Q: What does vdW-DF give for PdSi in Pmmn?
A: The average DOS within approximately ±0.2 eV of the Fermi level is 0.252 states/eV per atom and the ⟨vF⟩ is 7.462 10⁵ m/s.

Q: What does PBEsol give for CrB-type CaSi?
A: The average DOS within approximately ±0.2 eV of the Fermi level is 0.464 states/eV per atom.

Q: What does LDA give for the (001) facet of Mg-Ag compound MgAg2 in Immm, No. 71 (8.8-Å-thick slab)?
A: The average DOS within approximately ±0.2 eV of the Fermi level is 0.296 states/eV per atom.

Q: What does PW91 give for the (10-10) facet of Li-Ag compound LiAg in P6_3/mmc, No. 194 (10.2-Å-thick slab)?
A: The average DOS within approximately ±0.2 eV of the Fermi level is 0.351 states/eV per atom.